First-principles data

Ba₅Ga₅Sn [P-6m2, #187], point defect Al_Sn, site fraction 1/4 | GGA-PBEsol | substitution energy: 1.82 eV
In₅Se₆ [C2/m, #12], point defect Ga_In (site 2 of 3), site fraction 1/15 | HSE06 hybrid DFT | substitution energy: 0.36 eV